Within DFT (r2SCAN), LaYCu<sub>2</sub>Ge<sub>2</sub> (space group P-3m1) is found to have a DOS(E<sub>F</sub>) of 0.25 per eV per atom.